crystal	space group	case	theory	theoretical min. direct gap [eV]	measured
In4GaAl3P8	P-4m2	-	TASK	2.585	-
TlNaS2	No. 187	-	SCAN	0.445	-
LiSrBi	P63/mmc	-	GGA-PBEsol	0.649	-
AcSCl	No. 216	under biaxial strain of +1% in the (111) plane	r²SCAN+D4	4.174	-
ferroelectric NbLiO3	No. 161	-	HSE	5.103	smallest direct gap = 3.8 eV (single crystal, optical absorption)
NaBHfO4	No. 82	at the lattice parameters of NaBTiO4	HSE	6.400	-
Pb3BeSTe3	No. 160	-	HSE	1.468	-
KN3	No. 166	[1-100]–[11-20] shear strain: +4.5%	r²SCAN	4.909	-
InCs3P2	No. 72	-	HSE	1.337	-
Zn2SSe	No. 122	(110) biaxial strain, ε_∥ = +1%, ε_⊥ = 0	DD-RSH-CAM	3.231	-
Al2CuLiS4	No. 82	at the lattice parameters of LiCuAl2Se4	HSE	3.133	-
Pb4CdS2Se3	No. 44	-	AM05	0.812	-